Simulation summary

formula, space group, system, method, remark, result
MgSi2O5, Pnna, -, r²SCAN, -, volume 14.4 Å³ per atom
Ba2Nb7H2O8, I4/mmm, -, "r²SCAN, for its lowest face", -, surface energy 0.14 J/m²; work function 2.55 eV
MgAl2GeP4, Pc, -, r²SCAN, -, formation energy -0.55 eV per atom
LiCu3, P6_3/mmc, -, r²SCAN, -, density 7.10 g/cm³; energy above competing phases 30 meV/atom; cohesive energy 3.31 eV/atom; states at Fermi level 0.31 per eV per atom
InRh(BO3)2, R-3, -, r²SCAN, -, bulk modulus 198 GPa
Sr4GeP4, P-43n, (211) face, r²SCAN, may be polar, surface energy 0.97 J/m²
Cs2Ni(CN)4, C2/m, -, HSE, -, theoretical least direct gap 5.05 eV
GeAs2O5, Pbcn, (101) face, r²SCAN, -, surface energy 0.14 J/m²